Simulation summary

ThLaB$_{2}$N$_{2}$ (space group Amm2)
functional: phonons alone in PBEsol, at 300 K
electron mean free path λ (300 K): 16.7 nm

Na2ZnSnO4 (space group P2/m)
functional: DFT-r2SCAN
r2SCAN-calculated ε$_{inf}$: 3.45

Tl$_{5}$S$_{2}$I (space group I4/mcm)
functional: r²SCAN+rVV10
magnetic moment: 0.0 μB per atom

CN (space group Pnnm)
functional: DFT-r2SCAN
ε$_{∞}$: 5.05
min. optical phonon freq. (Γ point): 298 cm^-1
highest optical phonon frequency for q → 0 including the nonanalytic term: 1413 cm^-1
mean polar phonon frequency: 845 cm^-1

NbBiRa$_{2}$O$_{6}$ (space group I4/m)
functional: DFT-r2SCAN
formation enthalpy: -2.6 eV atom⁻¹

TeO3 (space group R-3c)
functional: a calculation of effective masses (r²SCAN on HSE06's structure, without spin-orbit coupling)
maximum eigenvalue of the hole effective-mass tensor: 4.51 mₑ
splitting between the top two valence bands at the VBM: 0.07 eV
minimum splitting between the top two valence bands near the VBM: 0.00 eV
energy separation between the CBM and the opposite-spin conduction band edge: 0.00 eV
absolute VBM offset between spin channels: 0.00 eV

lead chloride iodide (space group Pnma)
functional: r²SCAN+rVV10
static dielectric constant ε$_{0}$: 71

CsYC$_{2}$O$_{6}$ (space group R$\bar{3}$m)
functional: DFT-HSE06
remark: without LO-TO splitting
ω$_{max}$(Γ): 1470 cm^-1

Hf2O2(CO3)F2 (space group Amm2)
functional: DFT-HSE06
formation enthalpy: -2.9 eV atom⁻¹

Sc$_{2}$BC$_{2}$ (space group I4/mmm)
functional: DFT-r2SCAN
ρ$_{calc}$: 3.48 g/cm^3
E$_{hull}$ (compound itself excluded from the hull): -19 meV/atom
total DOS at the Fermi energy: 0.35 per eV per atom

TlCsCl$_{2}$ (space group Fm$\bar{3}$m)
functional: DD-r²SCANH with spin-orbit coupling
calculated band gap: 5.7 eV

Tl$_{2}$Se$_{3}$P$_{2}$F$_{12}$ (space group P1)
functional: DFT-HSE06
magnetic moment: 0.0 μB per atom

PtNaB (space group Pbam)
functional: DFT-r2SCAN
formation enthalpy: -0.4 eV atom⁻¹

LiNiN (space group Pmc21)
functional: DFT-r2SCAN
ρ$_{calc}$: 3.46 g/cm^3
E$_{hull}$ (compound itself excluded from the hull): 188 meV/atom
cohesive energy: 3.79 eV atom⁻¹

Sn$_{4}$Cu$_{3}$Te$_{2}$I$_{7}$ (space group P3m1)
functional: a calculation of effective masses (r²SCAN on HSE06+D3's structure, without spin-orbit coupling)
remark: or more
electron effective mass in the heaviest direction: 50 mₑ

Y$_{2}$CaTe$_{2}$Br$_{4}$ (space group C2/m)
functional: DFT-r2SCAN
mean atomic volume: 36 Å³/atom